DFT results

α-cristobalite SiO2(101) with single silanols (one OH per surface Si) at 4.9 per nm², reaction Hf-O-H* + Zr(NMe2)4 → Hf-O-Zr(NMe2)3* + HNMe2 (next cycle's ligand exchange; following O-H* + HfCl4 → O-HfCl3* + HCl and then O-HfCl3* + H2O → O-HfCl2(OH)* + HCl and then O-HfCl2(OH)* + H2O → O-HfCl(OH)2* + HCl and then O-HfCl(OH)2* + H2O → O-Hf(OH)3* + HCl; the grafted Hf is bonded to one O and one OH of the surface), in-plane supercell area 1.63 nm² by r2SCAN+rVV10 → transition-state Bader charge of the reacting Zr atom 2.45 e, transition-state Bader charge of the reacting N atom -1.24 e
a-InGaZnO4 surface, OH coverage 6.9 nm⁻², reaction O-ZrCl3* + H2O → O-ZrCl2(OH)* + HCl (co-reactant's ligand exchange; following O-H* + ZrCl4 → O-ZrCl3* + HCl; the grafted Zr is bonded to one O and one OH of the surface), in-plane supercell area 1.16 nm² by r2SCAN+rVV10 (remark: one patch of a glass that a learned potential made; other bonds change too; the reference surface relaxed to a lower form) → transition-state Bader charge of the reacting Zr atom 2.57 e, transition-state Bader charge of the reacting Cl atom -0.45 e, transition-state Bader charge of the reacting O atom -1.24 e, transition-state Bader charge of the reacting H atom 0.41 e